Calculated properties

Compound  Symmetry  Method  Largest Mn–ligand distance in the first coordination shell [angstrom]
Cr2Mn  Cmcm, no. 63  DFT (r2SCAN)  2.808
Mn5Si  Cmmm, no. 65  DFT-PBEsol  2.406